CaScB4 (space group P6/mmm) was studied in HSE06, where its near-Fermi-level density of states (DOS, window half-width ≈ 0.2 eV) equals 0.144 states/eV per atom.
Within LDA, the Pd$_{\mathrm{i}}^{0}$ defect in RhPd$_3$Ge$_4$ (space group Pm) (32-atom supercell, elemental reference states) (remark: doubtful: it includes the strain energy of another functional's geometry) is found to have a formation energy of 0.4 eV.
The Sb$_{\mathrm{Sn}}$ defect in RhSn$_2$ (space group Fm$\bar{3}$m) (site fraction 1/16) was studied in PBEsol, where its near-Fermi-level density of states (DOS, window half-width ≈ 0.4 eV) equals 0.369 states/eV per atom.
a Ca$_2$LaIr(0 1 0) slab (space group Pnma) (9.6 Å thick film) was studied in HSE12s, where its near-Fermi-level density of states (DOS, window half-width ≈ 0.2 eV) equals 0.744 states/eV per atom.
Within LDA, a (110) surface slab of HgZnS$_2$ (≈8-Å-thick layer, indices in the ordered crystal's lattice basis) is found to have a calculated electronic band gap of 1.4 eV.
Within PBEsol, a Nb$_2$S(1 0 0) slab (space group P4/nmm) (6.7 Å thick film) is found to have a surface energy per unit area of 2.2 J/m2.
a CaPtP(1 1 0) slab (space group Pmc2$_1$) (3.8 Å thick film) was studied in r2SCAN, where its calculated E$_g$^dir equals 0.696 eV.
The V$_{\mathrm{Hf}}^{0}$ defect (site 1 of 2) in HfAs (space group R3m) (28-atom cell, Hf-rich growth conditions) was studied in TM (remark: doubtful: it includes the strain energy of another functional's geometry), where its formation energy equals 2.8 eV.
a Sc$_3$Ru$_3$Ge$_2$Si(10$\bar{1}$0) slab (space group P$\bar{6}$2m) (12.0 Å thick film) was studied in PBEsol, where its work function φ equals 4.0 eV.
The Ga$_{\mathrm{Pb}}$ defect (site 2 of 7) in Pb$_7$S$_3$Se$_3$Te (space group P1) (site fraction 1/14) was studied in r2SCAN, where its lattice constant a equals 4.338 angstrom, its b lattice parameter equals 9.593 angstrom, its lattice parameter c equals 10.76 angstrom and its change in cell volume per atom equals -0.002 %.
Within WC, a La$_2$Cu$_2$Ga(1 0 1) slab (space group P4/mbm) (7.0 Å thick film) is found to have a near-Fermi-level density of states (DOS, window half-width ≈ 0.2 eV) of 0.800 states/eV per atom.
Within MACE-MPA-0 (machine-learned potential), SrAg$_2$SeTe (space group P3m1) is found to have a lowest optical phonon frequency at Γ (imaginary shown as negative) of 40.33 cm^-1.
Within PBEsol, Mg substituting for Ge in stannite Cu2CdGeSe4 (space group I-42m) (1 in 5) is found to have a substitutional energy of -0.9 eV.
Within HSE06, the W$_{\mathrm{Ga}}$ defect in InGaZnO$_4$ (space group R3m) (site fraction 1/4) (remark: doubtful: the moment doesn't fit the electron count, so bands are partly filled on this k-mesh) is found to have a calculated widest band gap in the vicinity of the Fermi level of 2.673 eV, a calculated energy gap between occupied and unoccupied states of 0.000 eV, a total spin magnetic moment of the cell of 2.25 Bohr magnetons and a largest local spin magnetic moment μ$_{spin}$ of 1.678 Bohr magnetons. Experiment gives undoped InGaZnO4 (R-3m) a band gap of 3.5 eV (single crystal).
Rb$_2$NbI$_6$ (space group Fm$\bar{3}$m) was studied in WC, where its calculated electronic band gap equals 0.0 eV.
a SnGeBi$_2$Se$_5$(0 1 0) slab (space group Cm) (5.8 Å thick film) was studied in r2SCAN, where its CBM depth below vacuum equals 3.4 eV.
a TaCu$_2$Zn$_3$(1 1 0) slab (space group P4/mmm) (8.0 Å thick film) was studied in r2SCAN, where its surface energy per unit area equals 1.7 J/m2.
HfTi3P5 (space group Cm) was studied in PBEsol, where its enthalpy of formation equals -1.0 eV per atom.
Within r2SCAN, KCuSe (space group P63/mmc) is found to have a calculated widest band gap in the vicinity of the Fermi level of 0.604 eV and a calculated energy gap between occupied and unoccupied states of 0.604 eV.
a Mn$_3$Fe(1 0 0) slab (space group I4/mmm) (8.7 Å thick film) was studied in PBEsol (remark: doubtful), where its magnetization M equals 0.4 Bohr magnetons per atom.
The V$_{\mathrm{Ni}}^{0}$ defect in RbNiBr$_3$ (space group P6$_3$/mmc) (30-atom supercell, elemental reference states) was studied in HSE06 (remark: not the ground state; doubtful: it includes the strain energy of another functional's geometry), where its formation energy equals 5.0 eV.
Within HSE06, Ti$_4$TaRu$_3$Al$_2$ (space group P4mm) (remark: doubtful: it includes the strain energy of another functional's geometry) is found to have an enthalpy of formation of -0.6 eV per atom.
The (010) surface of Sc2Ge2Te5 (space group Cm) (8.8 Å film) was studied in HSE06, where its CBM depth below vacuum equals 3.7 eV.
CaCd3Zn2N2As2 (space group Pm) was studied in PBEsol (remark: doubtful: the cell and its end members may not have kept one structure), where its mixing energy relative to Ca$_2$ZnNAs and Cd$_2$ZnNAs in the P21/m structure equals -24.59 meV per atom.